Computed values

Compound  Symmetry  Functional  Result
Cd2P2Se6  R-3  r2SCAN meta-GGA  magnetic moment 0.00 μB per atom
AuIrF8  P21  DFT (PBE)  magnetic moment 0.00 μB per atom
GdBrCl  R3m  r²SCAN+rVV10  formation energy -2.19 eV per atom
Au7Pd2Sc  Cmmm  r2SCAN meta-GGA  magnetic moment 0.00 μB per atom